| crystal | symmetry | case | functional | remark | dopant donor level below the conduction-band bottom [eV] | defect's deepest level, from the nearer band edge [eV] |
|---|---|---|---|---|---|---|
| ZnGaGeN3 | Cc | O substitutional on N | a hydrogen-like model (on r2SCAN+rVV10's band mass) | a hydrogen-like estimate | 0.03 | 0.03 |
| CdInAlGeP4 | I-4 | Si substitutional on Al | a hydrogen-like model (on r2SCAN's band mass) | a hydrogen-like estimate | 0.02 | 0.02 |